Computed values

Compound & System & Functional & Remark & Result \\
\hline
(CH₃)₃CNH₂* → CH₃C(CH₂)(CH₃)NH₂* + H* on Ru(0001) precovered with 2.0 CH₂CHCHCH₂/nm² & slab area 1.02 × 10⁻¹⁴ cm² per cell & r2SCAN+rVV10//rev-vdW-DF2 & the same calculation in rev-vdW-DF2 missed its lab check on clean surfaces' barriers & activation barrier from the adsorbed reactant 0.69 eV; energy of the transition state less that on the clean surface, both relative to the gas 0.61 eV \\
Si₃H₈* → SiH₃SiHSiH₃* + H* on Si-terminated IrSi(011) (b < a < c) with 5.1 F nm⁻² preadsorbed & slab area 1.57 × 10⁻¹⁴ cm² per cell & rev-vdW-DF2 & this method missed its lab check on clean surfaces' barriers; an adsorbed state may be short-lived; it may split as it lands; the saddle is mainly another motion than the bond's breaking & activation barrier from the adsorbed reactant 0.04 eV \\
MoOCl₄* → MoCl₄* + O* on the Mo/Si-terminated (110) surface of tetragonal MoSi₂ & - & optB88-vdW//rev-vdW-DF2 & the same calculation in rev-vdW-DF2 missed its lab check; it probably has a faster way to split & activation barrier from the adsorbed reactant 0.70 eV; energy of the transition state relative to the gas-phase reactant -4.23 eV \\
HCl* dissociation to Cl* and H* on the Si/Ti-terminated Ti₅Si₃(0001) surface & - & r2SCAN+rVV10//rev-vdW-DF2 & the same calculation in rev-vdW-DF2 missed its lab check; run without spin, with rev-vdW-DF2's change with spin added; the program warned about an electronic state; the saddle is mainly another motion than the bond's breaking & activation barrier from the adsorbed reactant 0.01 eV; energy of the transition state relative to the gas-phase reactant -0.52 eV \\
the reaction CH3CH(CH3)NCCH2* → CH3C(CH3)NCCH2* + H* on Al/Cu-terminated η2-CuAl(001) (axes b < c < a) & - & r2SCAN+rVV10//rev-vdW-DF2 & the same calculation in rev-vdW-DF2 missed its lab check & activation barrier from the adsorbed reactant 1.00 eV; energy of the transition state relative to the gas-phase reactant -1.79 eV \\
reaction Ru(chd)(CO)3* → Ru(CO)3* + chd* on Al-terminated RuAl(100) precovered with 1.2 chd per nm² & 1.61 nm² cell, chd: 1,3-cyclohexadiene & optB88-vdW//rev-vdW-DF2 & the same calculation in rev-vdW-DF2 missed its lab check on clean surfaces' barriers; a lower path may have been missed; DFT didn't follow the whole path & activation barrier from the adsorbed reactant 0.60 eV \\
conversion of Ta(NH)I₃* to Ta(HI)NI₂* on N-terminated ε-TaN(101̄1) & - & rev-vdW-DF2 & this method missed its lab check; a pose with a barely broken bond is lower; the path's real top is probably higher; only an estimate, as no saddle converged & activation barrier from the adsorbed reactant 0.71 eV \\
CH₃NH₂(a) → CH₃NH(a) + H(a) on the Pt(111) facet & - & optB88-vdW//rev-vdW-DF2 & the same calculation in rev-vdW-DF2 missed its lab check & activation barrier from the adsorbed reactant 1.33 eV; energy of the transition state relative to the gas-phase reactant -0.10 eV \\